Simulation summary

HSE06+D3 predicts that WMo2Te6 (R3m) has a calculated lowest direct bandgap of 1.50 eV, a calculated density of 9.17 g/cm^3 and an energy above the convex hull of competing phases of 4 meV atom⁻¹. phonons alone in PBEsol, at 300 K predicts that tetragonal thallium copper selenide (TlCu2Se2) (I4/mmm, #139) has an electron MFP at 300 K of 6.7 nm.